{"formula": "Sn3S5Se", "sg": "Cm", "xc": "HSE06+D3", "average bond length from Sn to its 6 closest atoms [angstrom]": 2.581}